{"compound": "Zn_i near the a-HfO2/a-InGaZn4O7 interface", "system": "0.5 Å into the amorphous HfO2 from interface 2, bonded to 5 O at charge +2", "method": "HISS", "remark": "one site in one model; shallow levels aren't counted", "stable defect charge from VBM to CBM of amorphous InGaZn4O7 [e]": 2}
{"compound": "Zn on Al's site near the interface of amorphous Al2O3 on amorphous InGaZn4O7", "system": "0.1 Å into the amorphous Al2O3 from interface 2, at a site bonded to 4 O", "method": "r2SCAN meta-GGA", "remark": "one site in one model; shallow levels aren't counted", "stable defect charge from VBM to CBM of amorphous InGaZn4O7 [e]": -1}